Computed values

[SevenNet-l3i5 (machine-learned potential)] MgGeO3 [R32]: VRH shear modulus G = 91.31 GPa, VRH Young's modulus = 232.7 GPa, stiffness matrix element C11 = 298.6 GPa, stiffness matrix element C12 = 128.9 GPa, stiffness matrix element C13 = 91.55 GPa, stiffness matrix element C33 = 324.2 GPa